Calculated properties

## InGaZnO4 (R3m) with Ti on 11.1% of the In sites (1.4×10²¹ cm⁻³), crystal with Ga and Zn in separate layers, periodic array of neutral dopants, at the undoped r2SCAN lattice, no spin-orbit coupling
LAK on r2SCAN geometries results
remark: not checked against measurements; its carriers are neither clearly free nor bound
mean energy of the minority-spin Ti d level in the conduction band (above the valence band edge): 4.43 eV
bottom of the minority-spin Ti d level in the conduction band (above the valence band edge): 4.05 eV
top of the minority-spin Ti d level in the conduction band (above the valence band edge): 5.55 eV
minority-spin Ti d-level occupancy in the CB: 0.0 %
share on Ti of the minority-spin Ti d level in the conduction band: 70 %